DFT results

We ran MGGAC on Pt_Au (next to 2 Al, 7 Au and 1 Sr) in SrAu10Al2 [P-1] (1/20 substitution) and found that its density of states N(E) averaged over approximately E_F ± 0.4 eV is 0.253 states/eV per atom.